low-density amorphous InGaZnO$_{4}$ (5.53 g/cm³), In atom (bonded to 6 O; 3.09 Å from the defect) at interstitial H (charge -1; as H on metal; nearest metals In at 2.0 Å, In at 2.0 Å, Zn at 2.4 Å, Zn at 2.9 Å and In at 3.1 Å) / HSE06 on r²SCAN geometries (remark: such values missed their lab check, which had only other elements; a learned potential made the glass; usually not the lowest form at this charge) / ¹¹⁵In nuclear quadrupole coupling constant (C_Q) -332 MHz